ThIrAl (P-62m): calculated and measured properties

Lattice constant c
- calculated, r²SCAN: 4.161 Å
- expt.: 4.142 Å (Fe2P type, along c)

Lattice constant a
- calculated, r²SCAN: 7.181 Å
- expt.: 7.176 Å (Fe2P type, along a)